crystal; symmetry; system; experiment; functional; remark; result
MnBi2Te4; -; isolated sheet, two layers, parallel, Te over Te; -; LDA; -; max. atomic spin moment m_s 4.007 μB
CsRbCu2S4; Amm2; 3 + 3 superlattice; -; PBEsol; -; E_f -0.58 eV per atom
Sb2Se2Te; -; isolated sheet; -; r2SCAN+D4; doubtful; E_vac − E_VBM 5.04 eV
ScInAlGaO6; R3; 1 + 1 superlattice; -; PBE; -; volume 10.8 Å3/atom
alpha-Zr; P6_3/mmc; -; band gap 0 eV (hexagonal, a metal, no gap); r2SCAN; -; calculated bandgap 0.00 eV
W2S3Se; P3m1; -; -; GLLB-SC; -; calculated bandgap 1.29 eV
CsSnClIBr; P4/mmm; 1 + 1 superlattice; -; r2SCAN; -; "crystal density 3.996 g/cc; nearest-neighbor distance averaged over all atoms 3.120 Å; a 6.096 Å; lattice parameter c 11.04 Å; average distance d_avg from I to the 2 nearest atoms 3.048 Å; average distance d_avg from Br to the 2 nearest atoms 3.048 Å"
Ge2SbScSe5; -; sheet; -; r2SCAN; doubtful; CBM depth below vacuum 4.08 eV
Nb3CN2; P-6m2; -; -; PET-OMat-S (machine-learned potential); -; "arithmetic mean of the Voigt and Reuss shear moduli 184.6 GPa; Young's modulus (Voigt–Reuss–Hill average) 458.4 GPa; single-crystal elastic constant C11 525.7 GPa; single-crystal elastic constant C12 166.6 GPa; single-crystal elastic constant C13 148.9 GPa; single-crystal elastic constant C33 700.2 GPa"
GaSe; -; sheet, two layers, turned 180°, Se over a hollow; -; LDA; -; E_vac − E_VBM 5.66 eV
GaSb; -; -; microindentation hardness 4.48 GPa, longitudinal speed of sound 4.3 km/s, transverse speed of sound 2.52 km/s, Debye temperature 274 K (zincblende, 200 K, calorimetric); revPBE; -; "Vickers hardness H_V from an empirical formula 4.214 GPa; longitudinal wave speed c_L in a polycrystal 3.924 km s⁻¹; transverse elastic wave velocity in the polycrystal 2.319 km s⁻¹; Debye temperature from elastic wave velocities 244.4 K"
MnCrNi2As2; Pmm2; 1 + 1 superlattice; -; PET-OMat-S (machine-learned potential); -; volume 13.3 Å3/atom
GeBi2SeTe3; -; isolated sheet, two layers, turned 180°, Se over Bi; -; r2SCAN+rVV10; doubtful; CBM depth below vacuum 4.11 eV
HfNbO4; P2_1; -; -; PBE; doubtful; DOS within ~0.4 eV of E_F 0.412 states/eV per atom
BiSbSeTe2; -; isolated sheet, two layers, parallel, Te over Se; -; HSE03; -; calculated minimum direct band gap 0.767 eV
MoSiC2; P6_3mc; -; -; PBEsol; -; "crystal density 5.347 g/cc; nearest-neighbor distance averaged over all atoms 1.925 Å; a 3.091 Å; lattice parameter c 11.12 Å; average distance d_avg from Mo to the 4 nearest atoms 2.039 Å"